DFT results

Q: What does DFT-HSE06 give for interstitial H in amorphous In-Ga-Zn oxide (In:Ga:Zn = 4:1:1) (mean over samples, Fermi level at the conduction band minimum, against ½H2) (remark: a learned potential made the glass; the activation energy is too high, to judge by measurements)?
A: The lowest formation energy plus long-range migration barrier (charge +1) is -0.09 eV.